Simulation summary

Task: estimate the PBEsol result for ZrO$_{2}$ (polar orthorhombic Pca2₁) doped with Ga on 6.25% of the cation sublattice and charge-balanced by vacancies on 1.56% of O sites (on a (001) polar-phase template at +1% epitaxial strain, in its own energetically favored orientation, one Zr$_{30}$Ga$_{2}$O$_{63}$ quasirandom configuration) (remark: not checked against measurements).
Answer: relative energy with respect to the ferroelectric Pca2_1 film -4.1 meV per formula unit

Q: What does LDA give for Er:ZrO$_{2}$ in the antipolar Pbca phase, 6.25 cation% Er, with compensating V_O on 1.56% of O sites (on a (111) polar-phase template at -2% epitaxial strain, in its own energetically favored orientation, one Zr$_{30}$Er$_{2}$O$_{63}$ quasirandom configuration) (remark: not checked against measurements)?
A: The relative energy with respect to the ferroelectric Pca2_1 film is -9.7 meV per formula unit.

Q: What does PBEsol give for Y:HfO$_{2}$ in the antipolar Pbca phase, 12.5 cation% Y, with compensating V_O on 3.12% of O sites (on a (111) polar-phase template at -2% epitaxial strain, in its own energetically favored orientation, one Hf$_{28}$Y$_{4}$O$_{62}$ quasirandom configuration) (remark: not checked against measurements)?
A: The relative energy with respect to the ferroelectric Pca2_1 film is 4.5 meV per formula unit.

Q: What does r2SCAN give for HfO$_{2}$ (polar orthorhombic Pca2₁) doped with Gd on 6.25% of the cation sublattice and charge-balanced by vacancies on 1.56% of O sites (on a (111) polar-phase template at +2% epitaxial strain, in its own energetically favored orientation, one Hf$_{30}$Gd$_{2}$O$_{63}$ quasirandom configuration) (remark: not checked against measurements)?
A: The relative energy with respect to the ferroelectric Pca2_1 film is 0.0 meV per formula unit.

Task: estimate the HSE06 on r²SCAN+rVV10 geometries result for P42/nmc tetragonal Hf$_{0.5}$Zr$_{0.5}$O$_{2}$, Ba on 3.12% of cation sites, compensating O vacancies on 1.56% of O sites (on a (111) polar-phase template at +1% epitaxial strain, in its own energetically favored orientation, one Zr$_{16}$Hf$_{15}$BaO$_{63}$ quasirandom configuration) (remark: the same calculation in r2SCAN+rVV10 missed its lab check; the tetragonal cell is distorted, and is tetragonal only on average).
Answer: relative energy with respect to the ferroelectric Pca2_1 film 49.0 meV per formula unit

Task: estimate the HSE06 on r²SCAN+rVV10 geometries result for monoclinic (P21/c) HfO2 with Sc on 6.25% of the cation sites and compensating vacancies on 1.56% of the O sites (clamped to the polar phase's (001) plane at +2% biaxial strain, in its own lowest orientation, one quasi-random Hf30Sc2O63 cell) (remark: not checked against measurements).
Answer: relative energy with respect to the ferroelectric Pca2_1 film -95.1 meV per formula unit

Task: estimate the r²SCAN+rVV10 result for Sn-doped monoclinic ZrO$_{2}$ (P21/c) with 6.25% of cation sites substituted (on a (111) polar-phase template at -2% epitaxial strain, in its own energetically favored orientation, one Zr$_{30}$Sn$_{2}$O$_{64}$ quasirandom configuration) (remark: not checked against measurements; the monoclinic phase is strongly distorted).
Answer: relative energy with respect to the ferroelectric Pca2_1 film -1.3 meV per formula unit

Q: What does r²SCAN+rVV10 give for HfO$_{2}$ (polar orthorhombic Pca2₁) doped with Gd on 12.5% of the cation sublattice and charge-balanced by vacancies on 3.12% of O sites (on a (001) polar-phase template at +2% epitaxial strain, in its own energetically favored orientation, one Hf$_{28}$Gd$_{4}$O$_{62}$ quasirandom configuration) (remark: not checked against measurements)?
A: The relative energy with respect to the ferroelectric Pca2_1 film is -17.1 meV per formula unit.

Task: estimate the r²SCAN+rVV10 result for Sn-substituted Pca2₁ HfO$_{2}$, 6.25% of cation sites (on a (001) polar-phase template at 0% epitaxial strain, in its own energetically favored orientation, one Hf$_{30}$Sn$_{2}$O$_{64}$ quasirandom configuration) (remark: not checked against measurements).
Answer: relative energy with respect to the ferroelectric Pca2_1 film 0.0 meV per formula unit

Q: What does r2SCAN give for antipolar orthorhombic (Pbca) Hf0.5Zr0.5O2 with Sc on 12.5% of the cation sites and compensating vacancies on 3.12% of the O sites (clamped to the polar phase's (001) plane at 0% biaxial strain, in its own lowest orientation, one quasi-random Hf14Zr14Sc4O62 cell) (remark: not checked against measurements)?
A: The relative energy with respect to the ferroelectric Pca2_1 film is -3.5 meV per formula unit.

Task: estimate the r2SCAN result for Hf$_{0.5}$Zr$_{0.5}$O$_{2}$ (polar orthorhombic Pca2₁) doped with Zn on 3.12% of the cation sublattice and charge-balanced by vacancies on 1.56% of O sites (on a (001) polar-phase template at +2% epitaxial strain, in its own energetically favored orientation, one Zr$_{16}$Hf$_{15}$ZnO$_{63}$ quasirandom configuration) (remark: not checked against measurements).
Answer: relative energy with respect to the ferroelectric Pca2_1 film -14.4 meV per formula unit

Task: estimate the PBEsol result for the tetragonal P42/nmc phase of ZrO$_{2}$ with 1.56% of the O sublattice left vacant without charge compensation (clamping: polar-phase (111) plane at 0% biaxial strain, orientation: lowest in energy for this phase, cell: Zr$_{32}$O$_{63}$) (remark: the same calculation in r2SCAN+rVV10 missed its lab check).
Answer: relative energy with respect to the ferroelectric Pca2_1 film 25.2 meV per formula unit

Q: What does r2SCAN give for HfO$_{2}$ (polar orthorhombic Pca2₁) doped with Y on 6.25% of the cation sublattice and charge-balanced by vacancies on 1.56% of O sites (on a (111) polar-phase template at +2% epitaxial strain, in its own energetically favored orientation, one Hf$_{30}$Y$_{2}$O$_{63}$ quasirandom configuration) (remark: not checked against measurements)?
A: The relative energy with respect to the ferroelectric Pca2_1 film is 0.0 meV per formula unit.

Q: What does r2SCAN give for polar orthorhombic (Pca21) Hf0.5Zr0.5O2 with Sr on 6.25% of the cation sites and compensating vacancies on 3.12% of the O sites (clamped to the polar phase's (001) plane at +2% biaxial strain, in its own lowest orientation, one quasi-random Hf15Zr15Sr2O62 cell) (remark: not checked against measurements)?
A: The relative energy with respect to the ferroelectric Pca2_1 film is -17.7 meV per formula unit.

Task: estimate the HSE06 on r²SCAN+rVV10 geometries result for antipolar orthorhombic (Pbca) ZrO2 with Zn on 3.12% of the cation sites and compensating vacancies on 1.56% of the O sites (clamped to the polar phase's (001) plane at -2% biaxial strain, in its own lowest orientation, one quasi-random Zr31ZnO63 cell) (remark: not checked against measurements).
Answer: relative energy with respect to the ferroelectric Pca2_1 film -30.8 meV per formula unit

Q: What does LDA give for monoclinic (P21/c) HfO2 with Al on 12.5% of the cation sites and compensating vacancies on 3.12% of the O sites (clamped to the polar phase's (111) plane at -2% biaxial strain, in its own lowest orientation, one quasi-random Hf28Al4O62 cell) (remark: not checked against measurements; a more distorted form of the stress-free polar phase is lower)?
A: The relative energy with respect to the ferroelectric Pca2_1 film is -45.1 meV per formula unit.

Q: What does LDA give for antipolar orthorhombic (Pbca) ZrO2 with Sc on 12.5% of the cation sites and compensating vacancies on 3.12% of the O sites (clamped to the polar phase's (001) plane at +2% biaxial strain, in its own lowest orientation, one quasi-random Zr28Sc4O62 cell) (remark: not checked against measurements; the polar phase is strongly distorted)?
A: The relative energy with respect to the ferroelectric Pca2_1 film is -13.4 meV per formula unit.

Q: What does HSE06 on r²SCAN+rVV10 geometries give for P42/nmc tetragonal HfO$_{2}$, Ca on 6.25% of cation sites, compensating O vacancies on 3.12% of O sites (on a (111) polar-phase template at 0% epitaxial strain, in its own energetically favored orientation, one Hf$_{30}$Ca$_{2}$O$_{62}$ quasirandom configuration) (remark: the same calculation in r2SCAN+rVV10 missed its lab check; the tetragonal cell is distorted, and is tetragonal only on average)?
A: The relative energy with respect to the ferroelectric Pca2_1 film is -15.3 meV per formula unit.

Task: estimate the PBEsol result for antipolar orthorhombic (Pbca) Hf0.5Zr0.5O2 with Y on 6.25% of the cation sites and Ta on 6.25% of the cation sites (clamped to the polar phase's (001) plane at -2% biaxial strain, in its own lowest orientation, one quasi-random Hf14Zr14Y2Ta2O64 cell) (remark: not checked against measurements).
Answer: relative energy with respect to the ferroelectric Pca2_1 film -42.1 meV per formula unit

Q: What does r2SCAN give for polar orthorhombic (Pca21) ZrO2 with Ba on 6.25% of the cation sites and compensating vacancies on 3.12% of the O sites (clamped to the polar phase's (001) plane at -2% biaxial strain, in its own lowest orientation, one quasi-random Zr30Ba2O62 cell) (remark: not checked against measurements)?
A: The relative energy with respect to the ferroelectric Pca2_1 film is -21.0 meV per formula unit.

Task: estimate the PBEsol result for In:ZrO$_{2}$ in the antipolar Pbca phase, 6.25 cation% In, with compensating V_O on 1.56% of O sites (on a (001) polar-phase template at +2% epitaxial strain, in its own energetically favored orientation, one Zr$_{30}$In$_{2}$O$_{63}$ quasirandom configuration) (remark: not checked against measurements).
Answer: relative energy with respect to the ferroelectric Pca2_1 film -17.3 meV per formula unit

Task: estimate the r2SCAN result for orthorhombic ZrO$_{2}$ (space group Pbca, antipolar) (lattice-matched to the polar phase's (011) plane under +2% biaxial strain, in its own preferred orientation by energy) (remark: not checked against measurements).
Answer: relative energy with respect to the ferroelectric Pca2_1 film 5.2 meV per formula unit

Task: estimate the PBEsol result for ZrO$_{2}$, tetragonal, S.G. P42/nmc, 12.5% of cation sites occupied by Ti (on a (111) polar-phase template at +2% epitaxial strain, in its own energetically favored orientation, one Zr$_{28}$Ti$_{4}$O$_{64}$ quasirandom configuration) (remark: the same calculation in r2SCAN+rVV10 missed its lab check; the polar phase is strongly distorted; the tetragonal cell is distorted, and is tetragonal only on average).
Answer: relative energy with respect to the ferroelectric Pca2_1 film 0.3 meV per formula unit

Q: What does HSE06 on r²SCAN+rVV10 geometries give for polar orthorhombic (Pca21) Hf0.5Zr0.5O2 with Ga on 12.5% of the cation sites and compensating vacancies on 3.12% of the O sites (clamped to the polar phase's (001) plane at -2% biaxial strain, in its own lowest orientation, one quasi-random Hf14Zr14Ga4O62 cell) (remark: not checked against measurements)?
A: The relative energy with respect to the ferroelectric Pca2_1 film is -26.7 meV per formula unit.

Task: estimate the PBEsol result for antipolar orthorhombic ZrO$_{2}$ (Pbca) with 3.12% N substitution on the anion sublattice and 1.56% compensating vacancies on the O sublattice (clamping: polar-phase (111) plane at -2% biaxial strain, orientation: lowest in energy for this phase, cell: Zr$_{32}$O$_{61}$N$_{2}$) (remark: not checked against measurements).
Answer: relative energy with respect to the ferroelectric Pca2_1 film -10.3 meV per formula unit

Task: estimate the LDA result for Nd:ZrO$_{2}$ in the antipolar Pbca phase, 6.25 cation% Nd, with compensating V_O on 1.56% of O sites (on a (001) polar-phase template at -2% epitaxial strain, in its own energetically favored orientation, one Zr$_{30}$Nd$_{2}$O$_{63}$ quasirandom configuration) (remark: not checked against measurements).
Answer: relative energy with respect to the ferroelectric Pca2_1 film -36.5 meV per formula unit

Task: estimate the r2SCAN result for HfO$_{2}$ in the antipolar Pbca structure with a cation-site Ti doping level of 6.25% (on a (001) polar-phase template at +2% epitaxial strain, in its own energetically favored orientation, one Hf$_{30}$Ti$_{2}$O$_{64}$ quasirandom configuration) (remark: not checked against measurements).
Answer: relative energy with respect to the ferroelectric Pca2_1 film -8.3 meV per formula unit

Q: What does r²SCAN+rVV10 give for P42/nmc tetragonal Hf$_{0.5}$Zr$_{0.5}$O$_{2}$, Er on 6.25% of cation sites, compensating O vacancies on 1.56% of O sites (on a (001) polar-phase template at +2% epitaxial strain, in its own energetically favored orientation, one Hf$_{15}$Zr$_{15}$Er$_{2}$O$_{63}$ quasirandom configuration) (remark: this method missed its lab check; the tetragonal cell is distorted, and is tetragonal only on average)?
A: The relative energy with respect to the ferroelectric Pca2_1 film is -14.7 meV per formula unit.

Task: estimate the PBEsol result for polar orthorhombic (Pca21) ZrO2 with Mg on 6.25% of the cation sites and compensating vacancies on 3.12% of the O sites (clamped to the polar phase's (001) plane at +2% biaxial strain, in its own lowest orientation, one quasi-random Zr30Mg2O62 cell) (remark: not checked against measurements).
Answer: relative energy with respect to the ferroelectric Pca2_1 film -14.5 meV per formula unit

Task: estimate the PBEsol result for vacancy-compensated Ba-doped Hf$_{0.5}$Zr$_{0.5}$O$_{2}$ (monoclinic, P21/c) with 6.25% Ba on cation sites and 3.12% vacancies on O sites (on a (111) polar-phase template at +2% epitaxial strain, in its own energetically favored orientation, one Hf$_{15}$Zr$_{15}$Ba$_{2}$O$_{62}$ quasirandom configuration) (remark: not checked against measurements; the polar phase is strongly distorted).
Answer: relative energy with respect to the ferroelectric Pca2_1 film -7.7 meV per formula unit

Q: What does r2SCAN give for monoclinic HfO$_{2}$, space group P21/c, with La on 6.25% and Ta on 6.25% of cation sites (on a (001) polar-phase template at 0% epitaxial strain, in its own energetically favored orientation, one Hf$_{28}$La$_{2}$Ta$_{2}$O$_{64}$ quasirandom configuration) (remark: not checked against measurements)?
A: The relative energy with respect to the ferroelectric Pca2_1 film is -32.8 meV per formula unit.

Task: estimate the LDA result for vacancy-compensated Be-doped ZrO$_{2}$ (monoclinic, P21/c) with 3.12% Be on cation sites and 1.56% vacancies on O sites (on a (001) polar-phase template at +2% epitaxial strain, in its own energetically favored orientation, one Zr$_{31}$BeO$_{63}$ quasirandom configuration) (remark: not checked against measurements).
Answer: relative energy with respect to the ferroelectric Pca2_1 film -78.9 meV per formula unit